Computed values

monoclinic ordered In₁.₅Al₀.₅O₃ [Cm, #8]
functional: PBEsol
mean distance from In to its 4 nearest neighbours: 2.094 Å

monoclinic Pt₂AuAg intermetallic [C2/m, #12]
functional: EAM (force field)
lowest optical phonon at the zone centre (negative if imaginary): 64.68 cm⁻¹